Simulation summary

UNb₂O₇ (Cmcm) was studied in r2SCAN+U, where its states at the Fermi level per eV per atom of its element (U 6d) equals 0.001, its states at the Fermi level per eV per atom of its element (U 5f) equals 0.049, its states at the Fermi level per eV per atom of its element (Nb 4d) equals 0.081 and its states at the Fermi level per eV per atom of its element (O 2p) equals 0.003.
Within DFT-r2SCAN, BaMg₄Zn (Pmma) is found to have a calculated band gap of 0.0 eV.
La₂Rh₆GeB (Pmmn) was studied in DFT-r2SCAN, where its reflectance (450 nm) equals 51 %, its reflectance (550 nm) equals 52 %, its reflectance (633 nm) equals 55 % and its reflectance (650 nm) equals 56 %.
Within DFT-r2SCAN, BaZn₃(BO₃)₂F₂ (P3̄) is found to have a calculated least direct gap of 4.61 eV.
cubic TiS2 (Fd-3m) was studied in DFT-r2SCAN, where its reflectance (450 nm) equals 25 %, its reflectance (550 nm) equals 31 %, its reflectance (633 nm) equals 51 % and its reflectance (650 nm) equals 50 %.
Fe₆RhIr (P4/mmm) was studied in DFT-r2SCAN, where its field gradient Vzz (Rh) equals 1.69 ×10²¹ V/m² and its field gradient's asymmetry (Rh) equals 0.00.
Within DFT-r2SCAN, Mg₈PdBi₂ (C2/m) is found to have a nearest neighbours (Mg–Pd) of 2.66 Å and a nearest neighbours (Mg–Bi) of 2.98 Å.
Within DFT-r2SCAN, BaAu10In (Pmmm) is found to have an absorption of a small sphere in water (400 to 700 nm) of 24 μm²/μm³ and an absorption of a small sphere in water (700 to 1350 nm) of 4.8 μm²/μm³.
Within DFT-r2SCAN, Zr₄Fe₂Al₅ (P2/m) is found to have a formation energy of -0.3 eV/atom.
Au₆InAl (C2/m) was studied in DFT-r2SCAN, where its electrons per atom (filled shells, Au 5d) equals 9.7, its band centre from the Fermi level (filled shells, Au 5d) equals -4.71 eV, its electrons per atom (filled shells, In 5s) equals 1.3, its band centre from the Fermi level (filled shells, In 5s) equals -5.92 eV, its electrons per atom (filled shells, In 5p) equals 2.3 and its band centre from the Fermi level (filled shells, In 5p) equals -4.32 eV.
Within r2SCAN+rVV10, TlPt2S3 (R-3m) is found to have a field gradient Vzz (Tl) of -17.3 ×10²¹ V/m², a field gradient's asymmetry (Tl) of 0.00, a field gradient Vzz (S) of -6.00 ×10²¹ V/m², a field gradient's asymmetry (S) of 0.15, a quadrupole coupling size (S) of 10.1 MHz and a highest NQR line (S) of 5.06 MHz.
Within DFT-r2SCAN, Ni₅Cu₄ (I4/mmm) is found to have a plasma frequency of 5.62 eV, a rms Fermi velocity of 3.72 ×10⁵ m/s, a resistivity times mean free path of 8.14 ×10⁻¹⁶ Ω m², a lowest plasma frequency of 5.52 eV, a highest plasma frequency of 5.67 eV and a resistivity times mean free path along best axis of 8.13 ×10⁻¹⁶ Ω m².
MnCoRh₂ (P4/mmm) was studied in DFT-r2SCAN, where its permittivity at 633 nm (ε1) equals -4.6 and its permittivity at 633 nm (ε2) equals 26.
Co₄Ni₈Pt (C2/m) was studied in DFT-r2SCAN, where its states at the Fermi level equals 0.97 per eV per atom.
Within DFT-r2SCAN, Ba₄GeP (I4₁/amd) is found to have a magnetisation of 0.048 T and a spin polarisation at Fermi level of 84 %.
Ba2CdTe3 (Pnma) was studied in r2SCAN + SOC, where its valence spin splitting equals 0.00 meV, its valence spin splitting coefficient α equals 0.00 eV Å, its conduction spin splitting equals 0.00 meV and its conduction spin splitting coefficient α equals 0.00 eV Å.
RaThAs₂ (R3̄m) was studied in r2SCAN+rVV10, where its nearest neighbours (Th–As) equals 3.02 Å and its nearest neighbours (Ra–As) equals 3.42 Å.
Within r2SCAN+U, Rb₂NpBr₄F₂ (C2/m) is found to have a volume of 31 Å³/atom.
InCr(BF4)F2 (P1) was studied in r2SCAN+U, where its bulk modulus equals 15 GPa.
Li₅MnN₄ (Pmmn) was studied in DFT-r2SCAN, where its volume equals 10 Å³/atom.
Within r2SCAN+rVV10, MgICl (C2/m) is found to have a mean Bader basin volume (Mg) of 6.0 Å³, a mean Bader basin volume (I) of 47.4 Å³ and a mean Bader basin volume (Cl) of 31.5 Å³.
NaSr₃RuO₆ (R3̄c) was studied in DFT-r2SCAN, where its elastic constant (C11) equals 187 GPa, its elastic constant (C12) equals 75.4 GPa, its elastic constant (C13) equals 56.4 GPa, its elastic constant (C33) equals 190 GPa, its elastic constant (C44) equals 60.8 GPa and its elastic constant (C14) equals -1.0 GPa.
AuV₃O₉ (C2/c) was studied in DFT-r2SCAN, where its mean Bader basin volume (Au) equals 16.8 Å³, its mean Bader basin volume (V) equals 7.8 Å³ and its mean Bader basin volume (O) equals 17.5 Å³.
Sc₄C₂SbTe (P6̄m2) was studied in DFT-r2SCAN, where its states at the Fermi level equals 0.30 per eV per atom.